crystal, case, theory, remark, result
the reaction CH3CCH3* → CH3CCH2* + H* on Al-terminated NiAl(100), -, harmonic transition-state theory on rev-vdW-DF2, this method missed its lab check on barriers, "log10(k_f/s⁻¹) at 200 °C 4.4; log10(k_f/s⁻¹) at 300 °C 5.9; log10(k_f/s⁻¹) at 400 °C 7.0; log10 of the reverse rate constant in s⁻¹ at 300 °C, per site at unit coverages 1.9"
elementary step Si2Cl6* → SiCl2SiCl3* + Cl* on the Ni/Si-terminated NiSi(111) surface precovered by 1.9 Me-amd nm⁻², "1.54 nm² cell, Me-amd: N,N'-dimethylacetamidinate", harmonic transition-state theory on r2SCAN+rVV10//rev-vdW-DF2, "the same calculation in rev-vdW-DF2 missed its lab check on clean surfaces' barriers; the search may have missed a lower arrangement of the layer; may be too fast, as any rise to the separated fragments isn't counted", "log10(k_f/s⁻¹) at 200 °C 5.1; log10(k_f/s⁻¹) at 300 °C 6.5; log10(k_f/s⁻¹) at 400 °C 7.4; log10 of the reactive sticking probability at 300 °C, assuming no blocking by the layer -4.7"
reaction Mo(CH2CHCH2)Cp(CO)2* + O* → Mo(CH2CCH2)Cp(CO)2* + OH* on Mo(321) precovered with 10.8 O per nm², supercell area of 1.67 nm², harmonic transition-state theory on optB88-vdW//rev-vdW-DF2, "the same calculation in rev-vdW-DF2 missed its lab check on clean surfaces' barriers; an adsorbed state may be short-lived; it may split as it lands; the barrier may be far too high, as the path may not begin at the reactant's lowest pose; may be too fast, as any rise to the separated fragments isn't counted", "lg(k_f/s⁻¹) at 200 °C, site-normalised, unit coverages -21.9; lg(k_f/s⁻¹) at 300 °C, site-normalised, unit coverages -16.4; lg(k_f/s⁻¹) at 400 °C, site-normalised, unit coverages -12.5"
step HCl* → Cl* + H* on the Al-terminated RuAl(100) surface with a Cl precoverage of 5.6 nm⁻², supercell area of 1.07 nm², harmonic transition-state theory on RPBE//rev-vdW-DF2, an adsorbed state may be short-lived; the search may have missed a lower arrangement of the layer, log10(k_f/s⁻¹) at 200 °C 9.1; log10(k_f/s⁻¹) at 300 °C 9.9; log10(k_f/s⁻¹) at 400 °C 10.4